- rhombohedral Zr2CoAl3 in R-3m, double counting: fixed, kelvin: 600, wavelength: 633: r²SCAN+DMFT at 600 K with a fixed double counting paramagnetic gap from the DMFT optics calculation 0.0 eV, reflectance at a wavelength of 633 nm from dynamical mean-field theory 55 %, α_DMFT(λ = 633 nm) 65.3 per μm, conductivity spectral weight from 0 to 0.5 eV in DMFT, normalised to its band-theory value 94 %, α_sol (flat metal surface, DMFT) 43 %, visible light transmittance of a 10 nm metal film (DMFT) 24 %